DFT results

crystal & symmetry & theory & shear modulus G [GPa] & Young's modulus [GPa] \\
\hline
K$_{2}$Co(SeO$_{4}$)$_{2}$·2H$_{2}$O & P$\bar{1}$ & r2SCAN+U & 18 & 45 \\
B$_{2}$CaO$_{6}$Ti & R$\bar{3}$ & r2SCAN & 66 & 169 \\